Computed values

According to HSE06@PBE, Mg3SSe2 in Cmc2_1 (+1.5% biaxial strain in (010), no Poisson relaxation) has a computed VBM–CBM gap of 3.68 eV.
At the optB88-vdW level, ReSSe in R3m (remark: doubtful: it includes the strain energy of another functional's geometry) shows a ΔE_f of -0.23 eV atom⁻¹.